Calculated properties

With r²SCAN, we obtain for the (110) surface of CaReO4 (space group I41/amd) a surface energy of 0.39 J/m2. With PBEsol, we obtain for Sc3V7C8 (101) (space group I4/m, #87) a work function φ of 3.26 eV. With r²SCAN, we obtain for Ta4Zn2C3 (space group P-3m1) a mean atomic volume of 13.1 Å^3/atom. With r²SCAN, we obtain for Gd2Hf2O7 (space group Fd-3m) a theoretical density of 8.90 g/cm³, a decomposition energy (negative if stable) of -1 meV atom⁻¹ and a cohesive energy of 7.49 eV per atom. Calculations on Ba4Zr3TiO12 (space group P4/mmm, #123) with HSE06 yield a mean atomic volume of 14.2 Å^3/atom. Calculations on KZr8N4Te8 (space group R-3m, #166) with r²SCAN yield a theoretical density of 5.73 g/cm³, a decomposition energy (negative if stable) of 189 meV atom⁻¹, a cohesive energy of 5.24 eV per atom and a density of states at the Fermi level of 0.43 per eV per atom. Calculations on Rb2Lu2Ti3O10 (space group Pc, #7) with r²SCAN yield a formation energy from the elements of -3.26 eV per atom. With r²SCAN, we obtain for MgGe(SO4)3 (space group R3c, #161) a theoretical density of 2.95 g/cm³, a decomposition energy (negative if stable) of -4 meV atom⁻¹ and a cohesive energy of 4.52 eV per atom. Calculations on ZnWN2 (space group P63/mmc, #194) with HSE06 yield a calculated E_gap of 0.92 eV. Calculations on Th2Sc2SnSiC (space group C2/m, #12) with r²SCAN yield a theoretical density of 7.37 g/cm³, a decomposition energy (negative if stable) of -21 meV atom⁻¹, a cohesive energy of 5.87 eV per atom and a density of states at the Fermi level of 0.57 per eV per atom. Calculations on Hf3CoSi3 (space group Cmcm, #63) with r²SCAN yield a theoretical density of 10.23 g/cm³, a decomposition energy (negative if stable) of 1 meV atom⁻¹, a cohesive energy of 6.25 eV per atom and a density of states at the Fermi level of 0.27 per eV per atom. Calculations on Mn9Al (space group P4/m) with r²SCAN yield a theoretical density of 6.09 g/cm³, a decomposition energy (negative if stable) of 29 meV atom⁻¹, a cohesive energy of 3.31 eV per atom and a density of states at the Fermi level of 0.52 per eV per atom. With HSE06, we obtain for titanium(IV) oxide(B) (space group C2/m, #12) a formation energy from the elements of -3.21 eV per atom. In the lab, TiO2 (phase not stated) shows a formation enthalpy of -940 kJ/mol (298 K). Calculations on CuCd2AlTe4 (space group I-42m, #121) with r2SCAN+rVV10 yield a shear modulus G of 18 GPa and a Young's modulus of 49 GPa. With r²SCAN, we obtain for CaLa7Bi7TeO32 (space group P2, #3) a shear modulus G of 51 GPa and a Young's modulus of 134 GPa. Calculations on BaRuIrAs2 (space group I-4m2, #119) with r²SCAN yield a net magnetic moment μ of 0.00 μ_B/atom. With r²SCAN, we obtain for CoOs3Si4 (11-20) (space group R3, #146) a surface energy of 2.05 J/m2. Calculations on Bi8Al2CrSi9O36 (space group Pm) with G0W0 from r2SCAN (with r2SCAN's spin-orbit coupling added) yield a smallest direct bandgap in single-shot GW (G₀W₀) with spin–orbit effects of 4.03 eV and a calculated direct QP gap minus fundamental QP gap (G_0W_0, SOC included) of 0.00 eV. Calculations on SrGeF6 (space group R-3) with r²SCAN yield a formation energy from the elements of -3.30 eV per atom. With r²SCAN, we obtain for PdCu47Ge6 (space group P-6, #174) a shear modulus G of 46 GPa and a Young's modulus of 127 GPa. Calculations on Rb8IrSi45 (space group P-4m2, #115) with r²SCAN yield a theoretical density of 3.17 g/cm³, a decomposition energy (negative if stable) of 30 meV atom⁻¹, a cohesive energy of 4.17 eV per atom and a density of states at the Fermi level of 0.24 per eV per atom. With r²SCAN, we obtain for hcp cobalt metal (0001) (space group P63/mmc, #194) a H adsorption energy (r2SCAN) of -0.59 eV, a N adsorption energy (r2SCAN) of -0.08 eV and a difference in adsorption energies (H minus N) at the r²SCAN level of -0.51 eV. With HSE06, we obtain for Al3SbTe3 (space group Cm, #8) a calculated E_gap of 1.55 eV. Calculations on PtSi15O32 (space group C2/m, #12) with r2SCAN0 yield a calculated E_gap of 6.12 eV.